Computed values

PET-OMAD-S+D3(BJ) (machine-learned potential) gives Ga4AlP5 (R3m) (under biaxial strain of +1.6% in the (0001) plane) a mean atomic volume of 20 A^3/atom.

MACE-MPA-0 (machine-learned potential) gives HfNb2TiO8 (P2/m) a mean atomic volume of 12 A^3/atom.